* baddeleyite-type HfO2, H_i-Ta_Hf, spin magnetic moments of 0 and 1 μB in charge states +2 and +1, respectively, metastable in charge state +1: DD-r2SCAN (remark: one charge is never the lowest (negative U); the pair isn't bound at some charges; such values missed their lab check) emission width at 0 K (electron capture at charge +2) 0.55 eV